gas-phase dissociative electron attachment e⁻ + GaH2Ph → GaH2 + Ph⁻ by ωB97M-V//ωB97X-D3(BJ) (remark: not checked against measurements) => minimum energy thermochemically required for the reaction at 0 K 2.59 eV
gas-phase dissociative ionization e⁻ + GaMeBr2 → GaBr2⁺ + CH3 + 2 e⁻ by PBE0-D3(BJ)//ωB97X-D3(BJ) (remark: not checked against measurements) => minimum energy thermochemically required for the reaction at 0 K 10.86 eV
pristine TiN(100), MoOCl4 adsorbed on a full inhibitor layer of acetylacetone (enol) (bound by Hacac → C5H7O2* + ½ H2; 3.4 per nm²), less one molecule per cell,, 1.78 nm² cell, gas at 10 Pa by transition-state theory on rev-vdW-DF2//r2SCAN+rVV10 (remark: not checked against measurements; its electronic state is in doubt; with estimated vibrations) => log10(θ) at adsorption-desorption equilibrium for the intact molecule, 400 °C, reactions ignored 0.0
conversion of adsorbed Al(C2H5)2 and adsorbed TaCl5 into adsorbed Al(C2H5)2Cl and adsorbed TaCl4 on Al-terminated Al3Ta(110) by RPBE//rev-vdW-DF2 (remark: this method puts whole depositions too far uphill; the program warned about an electronic state) => ΔE of reaction with adsorbates at infinite separation -1.19 eV
a-SiO2 with OH coverage of 4.1 nm⁻², Hf atom (in C9H24HfN3; bonded to 3 N, and to O of the surface) of the adsorbed product of the step O-H* + Hf(NEtMe)4 → O-Hf(NEtMe)3* + HNEtMe, coverage 0.69 per nm² by r2SCAN ΔSCF on r2SCAN+rVV10 geometries (remark: not checked against measurements; one small patch, and a learned potential made the glass; the surface is metastable, as it has a lower form; the product may have lower forms; less sure for a transition metal in a compound) => chemical shift of the Hf 4f7/2 binding energy relative to hafnium bonded to 4 nitrogen atoms in gaseous tetrakis(ethylmethylamido)hafnium 1.06 eV, initial-state part of the Hf 4f7/2 shift (relative to Hf bonded to 4 N in gaseous Hf(NEtMe)4) 1.42 eV, final-state (screening) part of the Hf 4f7/2 shift (relative to Hf bonded to 4 N in gaseous Hf(NEtMe)4) -0.36 eV
amorphous TiO2 with 4.1×10¹⁴ OH/cm², aniline adsorbed, 1.46 nm² cell by r2SCAN+rVV10 (remark: one patch of a glass that a learned potential made) => shortest adsorbate–surface N–Ti distance (N of the adsorbate, Ti of the surface) 2.33 Å, net Bader charge of the adsorbed molecule 0.12 e
amorphous Al2O3 with 7.2 OH per nm², MoOCl4 adsorbed on a full inhibitor layer of butylphosphonic acid (bound by BuPO3H2 + OH* → PC4H10O3* + H2O; 5.4 per nm²), 1.11 nm² cell by r2SCAN+rVV10 (remark: not checked against measurements; one patch of a glass that a learned potential made; the reference layer relaxed to a lower form; the slab has a lower form) => energy change on adsorption of the intact molecule (negative if bound) -0.48 eV
gas-phase dissociative electron attachment e⁻ + MoOCl(OMe) → MoCl(OMe) + O⁻ by ωB97M-V//ωB97X-D3(BJ) (remark: not checked against measurements) => minimum energy thermochemically required for the reaction at 0 K 5.14 eV
dissociative electron capture by gaseous IrCl(CO)2 to give Ir(CO)2 + Cl⁻ by r2SCAN-D4//ωB97X-D3(BJ) (remark: not checked against measurements) => minimum energy thermochemically required for the reaction at 0 K 0.61 eV
B1-phase ZnO with Sr occupying 4.17% of cation sites, stress-free, one quasi-random Zn46Sr2O48 cell by PBEsol (remark: not checked against measurements) => a-axis length 4.305 Å
AlCl adsorbed on Al/Ir-terminated IrAl(110) by detailed balance with unit sticking on optB88-vdW//rev-vdW-DF2 (remark: the same calculation in rev-vdW-DF2 missed its lab check on binding energies) => log₁₀ of the desorption rate coefficient in s⁻¹ at 200 °C -17.8, log₁₀ of the desorption rate coefficient in s⁻¹ at 300 °C -11.9, log₁₀ of the desorption rate coefficient in s⁻¹ at 400 °C -7.8
Ru (0001), bare, reaction Hf(NMe2)4 → Hf(NMe2)3* + NMe2* (Hf(NMe2)4 = tetrakis(dimethylamido)hafnium) at a full inhibitor layer of 1,2,4-triazole (bound by triazole → C2H3N3*; 3.8 per nm²), less one molecule per cell,, 1.57 nm² cell by r2SCAN+rVV10 (remark: the inhibitors move aside, over an unknown barrier) => q_B(reacting Ru, TS) from Bader charge analysis 0.24 e, q_B(reacting Hf, TS) from Bader charge analysis 2.51 e, q_B(reacting N, TS) from Bader charge analysis -1.11 e